compound & symmetry & theory & result \\
\hline
orthorhombic C$_{2}$LaRu & Cmcm & MACE-MPA-0 (machine-learned potential) & G$_{Hill}$ 56.11 GPa; E$_{VRH}$ 152.1 GPa; Poisson's ratio from the Hill-averaged bulk and shear moduli 0.355; isotropic aggregate V$_{P}$ 5.758 km s⁻¹; polycrystalline transverse sound velocity 2.727 km s⁻¹; Debye temperature (elastic) 374.4 K \\
rhombohedral Li$_{2}$NaRh$_{3}$S$_{6}$ & R-3 & DSH & calculated band-gap energy 2.40 eV \\